Calculated properties

crystal	space group	functional	remark	result
Li2IrCl6 (lithium hexachloroiridate(IV))	No. 148	r2SCAN+rVV10	-	elastic constant C11 50.3 GPa; elastic constant C12 15.7 GPa; elastic constant C13 7.0 GPa; elastic constant C33 28.6 GPa; elastic constant C44 6.9 GPa; elastic constant C14 -0.4 GPa
Ir2GeSb	Pmc21	r²SCAN	-	elastic constant C44 81.9 GPa; elastic constant C55 88.2 GPa; elastic constant C66 77.5 GPa
C10H14GeN6O4	C2/c	r2SCAN+rVV10 shifted to the HSE06 gap	-	n(0) 1.74; ε_∞ 3.02; refractive index at a wavelength of 589 nm 1.78; long-wavelength birefringence 0.259; birefringence at 589 nm 0.282; Abbe number V_d 21
Sn3Ti4Hf2N3	No. 15	r²SCAN	-	ΔE_f -1.13 eV/atom
Au2ZrHfGe4	No. 99	r²SCAN	-	R(450 nm) 58 %; R(550 nm) 57 %; R(633 nm) 60 %; R(650 nm) 61 %
ordered Zr0.75Ti0.25N	No. 166	r²SCAN	-	absorption cross section per particle volume (C_abs/V) for a small sphere immersed in water, 400 to 700 nm 61 μm²/μm³; absorption cross section per particle volume (C_abs/V) for a small sphere immersed in water, 700 to 1350 nm 0.93 μm²/μm³
Pd2Ni	No. 139	r²SCAN	-	first-neighbor distance r(Ni–Pd) 2.58 Å
C16H22N8NiO10	P-1	r2SCAN+rVV10	-	ΔE_f -0.42 eV/atom
Ti10BaO20	No. 2	r2SCAN+U	-	valence-band hole effective mass at an angle of 5° to a 8.6 m0
Ce2SbS5Br	No. 14	r²SCAN	-	distance between nearest sulfur atoms 2.08 Å; first-neighbor distance r(Sb–S) 2.41 Å; first-neighbor distance r(Ce–S) 2.94 Å; first-neighbor distance r(Ce–Br) 3.07 Å
IrZrHf2N	No. 63	r²SCAN	-	DOS(E_F) (with SOC) 0.40 per eV per atom; cohesive energy per atom with spin-orbit coupling (SOC) 7.07 eV/atom
RhZnSr2O5	No. 36	r2SCAN shifted to the HSE06 gap	-	energy at which direct absorption first reaches 10 per micrometre 1.56 eV; ideal solar cell efficiency η (thickness L = 0.5 μm, direct absorption) 28.0 %
Li2BeGeSe4	I-4	r²SCAN	-	absolute value of eQV_zz/h at the germanium nucleus 0.807 MHz; highest NQR transition frequency for Ge 0.134 MHz; electric field gradient (EFG) V_zz at selenium nuclei 34.7 ×10²¹ V/m²; asymmetry parameter of the electric field gradient at Se 0.40
AuCu3Sr4	No. 25	r²SCAN	-	average Sr Bader charge 1.25 e; average Cu Bader charge -1.13 e; average Au Bader charge -1.60 e
Ba2Ni5Si4	C2/m	r²SCAN	metallic, and in good metals electrons carry most of the heat	electronic heat conductivity λ_e at 300 K by the Wiedemann–Franz–Lorenz law 11 W/m-K; Pugh ratio (K/G) 2.68; longitudinal wave speed c_L 4.42 km/s; shear-wave speed c_s 2.21 km/s; Debye sound velocity v_D 2.48 km/s; Debye temperature (Θ_D) 280 K; minimum lattice contribution to the thermal conductivity 0.71 W/m-K
Al3Ir4Mn	No. 47	r²SCAN	-	elastic constant C11 390 GPa; elastic constant C12 167 GPa; elastic constant C13 167 GPa; elastic constant C22 424 GPa; elastic constant C23 127 GPa; elastic constant C33 433 GPa
CrPbNaCl6	No. 163	r2SCAN+U+rVV10	-	VBM-referenced center of mass of the occupied Cl 3p partial DOS -2.16 eV
YKTeSe	No. 160	r2SCAN+rVV10	-	average K Bader charge 0.79 e; average Y Bader charge 1.93 e; average Te Bader charge -1.32 e; average Se Bader charge -1.41 e
Pt5Nb4Mg	No. 123	r²SCAN	-	calculated electronic band gap 0.00 eV
ScAlGe	Pnma	r²SCAN	-	R(450 nm) 51 %; R(550 nm) 51 %; R(633 nm) 53 %; R(650 nm) 53 %
Rh2CsAs2	No. 139	r²SCAN	-	ΔE_f -0.73 eV/atom
Sn3Ga2In3	No. 71	r²SCAN	-	Ga 4p electron count per atom (filled states) 1.8; normalized first moment of the occupied Ga 4p projected density of states about E_F -3.96 eV; Sn 5s electron count per atom (filled states) 1.6; normalized first moment of the occupied Sn 5s projected density of states about E_F -6.42 eV; Sn 5p electron count per atom (filled states) 2.3; normalized first moment of the occupied Sn 5p projected density of states about E_F -3.20 eV
Ce3B2O6Cl3	No. 176	r2SCAN+U shifted to the HSE06 gap	-	n(0) 1.83; ε_∞ 3.35; refractive index at a wavelength of 589 nm 1.85; long-wavelength birefringence 0.035; birefringence at 589 nm 0.036; Abbe number V_d 59
W2U2Cs2O13	No. 2	r²SCAN	-	average Cs Bader charge 0.93 e; average U Bader charge 3.07 e; average W Bader charge 3.03 e; average O Bader charge -1.08 e
YRhPO	P4/nmm	r²SCAN	-	Drude plasma frequency 3.49 eV; root-mean-square Fermi velocity 4.38 ×10⁵ m/s; product of electrical resistivity ρ and carrier mean free path λ 20.2 ×10⁻¹⁶ Ω m²; minimum plasma frequency 0.28 eV; ω_p,max 4.27 eV; ρ_0λ along the best axis 13.5 ×10⁻¹⁶ Ω m²
HgCs2SeBr6	No. 139	r2SCAN+rVV10	-	ΔE_f -1.05 eV/atom
HfTi2InN	P4/mmm	r²SCAN	-	wavelength of the reflectance dip 660 nm; dip reflectance 42 %
Ag4Pt2Pd	No. 166	r²SCAN	-	absorption cross section per particle volume (C_abs/V) for a small sphere immersed in water, 400 to 700 nm 22 μm²/μm³; absorption cross section per particle volume (C_abs/V) for a small sphere immersed in water, 700 to 1350 nm 4.3 μm²/μm³
Pt3Co13	No. 187	r²SCAN	-	magnitude of the Pt spin magnetic moment with spin-orbit coupling 0.37 Bohr magnetons; total spin moment M_spin with spin–orbit coupling (SOC) 25.37 μB per formula unit
Li3BaTcN3	R-3	HSE06	-	calculated electronic band gap 1.33 eV
GdCs3P2S8	No. 4	r2SCAN+rVV10	-	hull distance 0.0 meV/atom; cohesion energy 4.03 eV/atom; volumetric mass density 3.68 g/cc
La3NiGaS7	P63	r²SCAN	-	K_0 58 GPa